DFT results

La2NiGe [P21/m] was studied in r2SCAN, where its D(E$_F$) equals 0.77 per eV per atom.
Within r2SCAN+rVV10, ScPoI [Pmmn] is found to have an atomic volume of 34.8 Å^3/atom.
Within r2SCAN, the 121Sb Mössbauer spectrum of NaSbTeO6 [P-31c] is found to have a Sb Mössbauer isomer shift with respect to InSb of 7.86 mm/s, an electric quadrupole interaction parameter eQV_zz for antimony of -2.64 mm/s, a zz component of the Sb electric-field-gradient tensor in its principal axis system of 6.01 ×10²¹ V/m² and an EFG asymmetry (Sb) of 0.00.
Ca4 Sb1 Sn1 [P4/mmm, No. 123] was studied in r2SCAN, where its reflectivity for light of wavelength 450 nm equals 35 %, its reflectivity for light of wavelength 550 nm equals 34 %, its reflectivity for light of wavelength 633 nm equals 30 % and its reflectivity for light of wavelength 650 nm equals 29 %.
Within r2SCAN, C7H4Cu2N6 [P212121] is found to have an E$_g$ (r2SCAN, no SOC) of 1.78 eV.
Within r2SCAN, Ag2 Sc1 Sn1 [Pmmn, No. 59] is found to have a reflectivity for light of wavelength 450 nm of 47 %, a reflectivity for light of wavelength 550 nm of 55 %, a reflectivity for light of wavelength 633 nm of 58 % and a reflectivity for light of wavelength 650 nm of 58 %.
Within r2SCAN, Sr3Mg2In [P-3m1] is found to have an average Bader volume of Sr of 24.1 Å³, an average Bader volume of Mg of 42.3 Å³ and an average Bader volume of In of 54.7 Å³.
Within r2SCAN, Ga3 Rh1 Sc3 Si2 [P$\bar{6}$2m, No. 189] is found to have a ρλ figure of merit along the worst transport axis of 32.1 ×10⁻¹⁶ Ω m².
Within r2SCAN+rVV10, C$_8$H$_{22}$Al$_2$F$_2$N$_2$O$_8$P$_2$ [P$\bar{1}$, No. 2] is found to have a C$_{11}$ of 52.3 GPa, a C$_{12}$ of 20.1 GPa, a C$_{13}$ of 5.5 GPa, a C$_{22}$ of 38.7 GPa, a C$_{23}$ of 5.3 GPa and a C$_{33}$ of 37.2 GPa.
Au2 La1 Sr1 [P4/mmm, No. 123] was studied in r2SCAN, where its N_4d(E$_F$) of Sr in states/(eV·Sr atom) equals 0.71, its N_5d(E$_F$) of La in states/(eV·La atom) equals 1.05, its N_4f(E$_F$) of La in states/(eV·La atom) equals 0.16 and its N_5d(E$_F$) of Au in states/(eV·Au atom) equals 0.089.
B15 Bi2 K7 O30 Sr1 [R32, No. 155] was studied in r2SCAN shifted to the HSE06 gap, where its long-wavelength refractive index equals 1.59, its electronic contribution to the dielectric constant equals 2.54, its RI at 589 nm equals 1.61, its optical anisotropy Δn in the long-wavelength limit equals 0.004, its refractive-index anisotropy at 589 nm equals 0.004 and its ν$_d$ equals 46.
Within r2SCAN, Ni1 Pt4 Rh3 [I4/mmm, No. 139] is found to have a NN Ni–Pt separation of 2.70 Å, a NN Rh–Pt separation of 2.70 Å and a minimum Rh–Rh interatomic distance of 2.72 Å.
C$_4$H$_{12}$Cl$_4$FeN [Pma2, No. 28] was studied in r2SCAN+rVV10, where its electron effective mass along [001] equals 11 mₑ and its m$_e$* along b equals 19 mₑ.
Within r2SCAN, As1 Cu4 P2 Sr1 [P4/mmm, No. 123] is found to have a reflectivity for light of wavelength 450 nm of 42 %, a reflectivity for light of wavelength 550 nm of 35 %, a reflectivity for light of wavelength 633 nm of 33 % and a reflectivity for light of wavelength 650 nm of 33 %.
Sc2Fe3Pt [P63/mmc] was studied in r2SCAN, where its wavelength of the reflectance dip equals 440 nm and its dip reflectivity R$_{dip}$ equals 48 %.
Au3 In2 Si1 [Cmcm, No. 63] was studied in r2SCAN, where its calculated bandgap energy equals 0.00 eV.
Fe1 Ni1 Si1 V1 [F$\bar{4}$3m, No. 216] was studied in r2SCAN, where its absorptive part of the interband relative permittivity at 0.5 eV equals 48, its absorptive part of the interband relative permittivity at 0.75 eV equals 42, its absorptive part of the interband relative permittivity at 1 eV equals 26, its absorptive part of the interband relative permittivity at 1.25 eV equals 19, its absorptive part of the interband relative permittivity at 1.5 eV equals 18 and its absorptive part of the interband relative permittivity at 2 eV equals 19.
Pa2Pu3ZrN6 [C2/m] was studied in r2SCAN, where its atomic volume equals 14.8 Å^3/atom.
Within r2SCAN+rVV10, C$_{19}$H$_{14}$F$_3$N$_3$ [P$\bar{1}$, No. 2] is found to have an average Bader volume of C of 9.4 Å³, an average Bader volume of H of 6.6 Å³, an average Bader volume of N of 13.9 Å³ and an average Bader volume of F of 15.3 Å³.
Within r2SCAN, Sr8GaAl2 [C2/m] is found to have a Ga local moment of -0.20 μ_B and an Al local moment of -0.06 μ_B.
Pt1 Sc2 Zn1 [Fm$\bar{3}$m, No. 225] was studied in r2SCAN, where its shear modulus μ equals 49.8 GPa, its modulus of elasticity equals 131 GPa, its Poisson's ratio σ equals 0.31, its D$_{calc}$ equals 8.11 g cm⁻³, its K equals 117 GPa and its universal elastic anisotropy index equals 0.37.
Within r2SCAN+rVV10 shifted to the HSE06 gap, Fr1 H4 Rb3 [I4/mmm, No. 139] is found to have an ordinary refractive index at 589 nm of 1.73 and a n (E ∥ c, λ = 589 nm) of 1.72.
sodium iodate [P6$_3$, No. 173] was studied in r2SCAN + SOC, where its valence-band spin splitting Δ$_v$ equals 9 meV, its spin-orbit-induced spin splitting in the conduction band equals 270 meV and its spin-splitting parameter α of the conduction band equals 1.0 eV Å.
Within r2SCAN, Ni3 Sc4 Zn1 [P4/mmm, No. 123] is found to have a shear modulus μ of 44.8 GPa, a modulus of elasticity of 118 GPa, a Poisson's ratio σ of 0.32, a D$_{calc}$ of 5.38 g cm⁻³, a K of 107 GPa and a universal elastic anisotropy index of 0.07.
Within r2SCAN+rVV10, Ca3GeTe4 [Pmn21] is found to have a valence-band separation E$_{v1}$ − E$_{v2}$ of 0.00 eV.
Cu1 S4 Sb2 Tl1 [Cmcm, No. 63] was studied in r2SCAN, where its average Bader charge of Tl equals 0.65 e, its average Bader charge of Cu equals 0.51 e, its average Bader charge of Sb equals 1.27 e and its average Bader charge of S equals -0.93 e.
Within r2SCAN, Mg2Rh3Si [Cmmm] is found to have a shear modulus μ of 89.4 GPa, a modulus of elasticity of 226 GPa, a Poisson's ratio σ of 0.27, a D$_{calc}$ of 7.74 g cm⁻³, a K of 161 GPa and a universal elastic anisotropy index of 0.04.
Within r2SCAN, As1 Co1 La1 N1 [P4/nmm, No. 129] is found to have a C$_{11}$ of 227 GPa, a C$_{12}$ of 76.4 GPa, a C$_{13}$ of 101 GPa, a C$_{33}$ of 290 GPa, a C$_{44}$ of 83.8 GPa and a C$_{66}$ of 69.3 GPa.
Within r2SCAN, Al1 Mg1 Rh1 Zr1 [F$\bar{4}$3m, No. 216] is found to have an atomic volume of 16.6 Å^3/atom.
Ge1 Pt2 Sn1 Zr2 [Pm, No. 6] was studied in r2SCAN, where its number of 5p electrons per tin atom in filled states equals 3.0, its occupied Sn 5p band centre relative to the VBM equals -2.68 eV, its number of 4s electrons per germanium atom in filled states equals 1.5, its occupied Ge 4s band centre relative to the VBM equals -8.54 eV, its number of 4p electrons per germanium atom in filled states equals 3.1 and its occupied Ge 4p band centre relative to the VBM equals -2.70 eV.
Br7 Cs3 Sn2 [I4/mmm, No. 139] was studied in r2SCAN+rVV10, where its effective mass of conduction electrons within the a–b plane equals 0.17 mₑ and its electron effective mass along [001] equals 8.4 mₑ.
Bi2 Cd1 [Pnnm, No. 58] was studied in r2SCAN+rVV10, where its Fermi-level DOS including spin-orbit effects equals 0.54 per eV per atom.